{"compound": "MgBeZn4Se6", "space_group": "P3m1, No. 156", "method": "SevenNet-0 (machine-learned potential)", "remark": "without LO-TO splitting", "highest zone-center phonon frequency [cm⁻¹]": 494}